{"formula": "Ni1 Pd1 Se2 Te2", "sg": "P2/m", "case": "1 + 1 superlattice", "xc": "GGA-PBEsol", "theoretical bandgap energy [eV]": 0.00}
{"formula": "ordered GaP0.25As0.5Sb0.25", "sg": "Amm2", "xc": "HSE06 hybrid DFT", "remark": "doubtful: the step to a band edge, which was taken from another method's bands, may not hold here", "theoretical bandgap energy [eV]": 0.00}
{"formula": "As2 Ga1 Sc1", "sg": "R3m", "xc": "HSE06 hybrid DFT", "theoretical bandgap energy [eV]": 1.41}
{"formula": "In2S3 (indium(III) sulfide)", "case": "nanosheet", "xc": "GGA-PBE", "theoretical bandgap energy [eV]": 1.10}
{"formula": "InS", "case": "sheet, two layers, turned 180°, S over a hollow", "xc": "HSE06@PBE", "theoretical bandgap energy [eV]": 2.05}
{"formula": "Au1 In1 Se2", "case": "nanosheet", "xc": "PBE+D3(BJ)", "remark": "doubtful: the gap is so narrow that the bands may be crossed or inverted", "theoretical bandgap energy [eV]": 0.10}
{"formula": "GaSe", "case": "sheet, two layers, parallel, Se over Ga", "xc": "DFT-LDA", "theoretical bandgap energy [eV]": 1.54}
{"formula": "AsSbSe2Te", "case": "sheet, two layers, parallel, Se over Se", "xc": "HSE03", "theoretical bandgap energy [eV]": 0.81}